{"formula": "cubic CrRuFeGa", "sg": "F-43m, no. 216", "case": "at the lattice parameters of CrRuFeAl", "xc": "r²SCAN", "mean NN distance [Å]": 2.538, "average Ga-site bond length (8 nearest neighbors) [Å]": 2.538}
{"formula": "orthorhombic Sr2ZrPbO6", "sg": "Pmna, no. 53", "xc": "LDA", "calculated bandgap [eV]": 1.19}
{"formula": "tetragonal NaClF", "sg": "I4/mmm, no. 139", "xc": "PBEsol", "formation energy [eV atom⁻¹]": -1.79}
{"formula": "tetragonal Y2O2Te", "sg": "I4/mmm, no. 139", "case": "+2% (110) biaxial strain, out-of-plane dimension fixed", "xc": "HSE06", "calculated bandgap [eV]": 1.61}
{"formula": "tetragonal HfPd8", "sg": "I4/mmm, no. 139", "case": "uniaxial strain ∥ [001]: +3%", "xc": "r²SCAN", "strain averaged over the two transverse directions [%]": -1.177}
{"formula": "orthorhombic LaCe2In2", "sg": "Imm2, no. 44", "case": "uniaxial strain ∥ [100]: +1.6%", "xc": "r²SCAN", "N(E) within ~0.2 eV of E_F [states/eV per atom]": 1.133, "spin polarisation in the vicinity of the Fermi level [%]": 51.29, "max. atomic spin moment m_s [μ_B]": 0.936}
{"formula": "rhombohedral ordered In0.8Ga0.2P0.2Sb0.8", "sg": "R3m, no. 160", "xc": "r²SCAN", "N(E) within ~0.2 eV of E_F [states/eV per atom]": 0.070, "modulus of rigidity (Hill average) [GPa]": 22.34, "aggregate Young's modulus Y (VRH) [GPa]": 57.85, "C11 [GPa]": 76.51, "C12 [GPa]": 33.01, "C13 [GPa]": 27.83}
{"formula": "C4H12I4N2", "sg": "P-1", "xc": "HSE06", "longest C bond length in the first coordination shell [Å]": 1.091}
{"formula": "tetragonal LaAgSbF", "sg": "P4/nmm, no. 129", "case": "uniaxial strain ∥ [001]: -1%", "xc": "r²SCAN", "strain averaged over the two transverse directions [%]": 0.317}
{"formula": "CaPdPO6", "sg": "P312", "case": "-2.4% biaxial strain in the (0001) plane", "xc": "r²SCAN", "remark": "doubtful: the average over energy may be far from the value at the Fermi level itself, and can even change the other way", "N(E) within ~0.2 eV of E_F [states/eV per atom]": 0.647}
{"formula": "tetragonal Hf8NiAg3", "sg": "P4/mmm, no. 123", "xc": "PBEsol", "calculated bandgap [eV]": 0.00}
{"formula": "chalcopyrite-type CuPN2", "case": "(100) plane strained biaxially by -0.8%", "xc": "QSGW", "calculated min. direct gap [eV]": 4.275}